Computed values

hybrid DFT (HSE06) run on PbAl2S4 (I422) finished: atomic volume = 23.2 Å³/atom
DFT (PBEsol) run on cubic Rb₂CuTlF₆ (Fm-3m) finished: atomic volume = 16.3 Å³/atom
DFT (PBEsol) run on monoclinic SrPdAl₂ (P2₁/m) (remark: doubtful: it relaxed to a cell whose proportions differ from the given one's by over 8%) finished: atomic volume = 21.8 Å³/atom
GFN1-xTB (tight binding) run on monoclinic ordered BiSe₁.₇₅S₀.₂₅ (Cm) finished: atomic volume = 23.2 Å³/atom
DFT (r2SCAN) run on CsAgAu2Se2 (C2/m), C2/m order with 33% unlike pairs finished: atomic volume = 32.1 Å³/atom
PET-OMat-S (machine-learned potential) run on tetragonal MnRh₄CuGa₂ (P4/mmm) finished: atomic volume = 13.6 Å³/atom
MS0 run on Li6PO5I (F-43m), +1% biaxial strain in the (001) plane finished: atomic volume = 11.3 Å³/atom
HSE12 run on tetragonal Zr₄GaSi (I422), external pressure of 1.5 GPa finished: atomic volume = 19.6 Å³/atom
DFT (r2SCAN) run on monoclinic InAl₂P₃ (C2/m), external pressure of 1.5 GPa finished: atomic volume = 22.1 Å³/atom
r2SCAN+D3(BJ) run on C15H10Se2 (P-1) finished: atomic volume = 10.9 Å³/atom
HSE06+D3 run on monoclinic ZrPt₂Se₆ (C2/m) finished: atomic volume = 22.9 Å³/atom
SCAN+rVV10 run on Y4AuZn (P4/mmm) finished: atomic volume = 26.4 Å³/atom
DFT (PBEsol) run on orthorhombic HfRuGe (Pnma), +0.5% isotropic strain within the (100) plane finished: atomic volume = 16.2 Å³/atom
DFT (r2SCAN) run on Nb4Al (Fmmm) finished: atomic volume = 17.5 Å³/atom
PET-OMat-S (machine-learned potential) run on orthorhombic Ti₃NbSi₂ (Fmm2) finished: atomic volume = 15.8 Å³/atom
mBEEF run on Li2AlH5 (P4/mmm) finished: atomic volume = 10.2 Å³/atom
PET-OMat-S (machine-learned potential) run on hexagonal ZrCo₆Pt₄Si₂ (P-6m2) finished: atomic volume = 13.5 Å³/atom
SevenNet-0 (machine-learned potential) run on trigonal ordered Mg₀.₂₅Cd₀.₅Hg₀.₂₅Te (P3m1), P3m1 ordering, 30% unlike pairs finished: atomic volume = 36.1 Å³/atom
DFT (PBEsol) run on orthorhombic MnFePtNi (Pmmm) finished: atomic volume = 12.3 Å³/atom
PET-OMat-S (machine-learned potential) run on full-Heusler VFe₂Al, +1% isotropic strain within the (001) plane finished: atomic volume = 11.7 Å³/atom
HISS run on trigonal Hf₃Zr₂VN₆ (P3m1), -1% isotropic strain within the (0001) plane finished: atomic volume = 11.0 Å³/atom
rev-vdW-DF2 run on orthorhombic CTe₂ (Pbcn) finished: atomic volume = 33.3 Å³/atom
hybrid DFT (HSE06) run on triclinic In₁₂C₂P₃N (P1), +1.2% isotropic strain within the (001) plane finished: atomic volume = 20.8 Å³/atom
PET-OMAD-S (machine-learned potential) run on rhombohedral InGa₄Al₂N₇ (R3m) finished: atomic volume = 11.7 Å³/atom